DFT results

Within r²SCAN, half-Heusler ScPtSb (species: Pt Sb) is found to have an energy change ΔE on giving off solid Pt of 1.68 eV/atom, a first-stage gravimetric platinum release capacity of 53.9 %, an energy change ΔE on giving off solid Sb of 1.31 eV/atom and a first-stage gravimetric antimony release capacity of 33.7 %.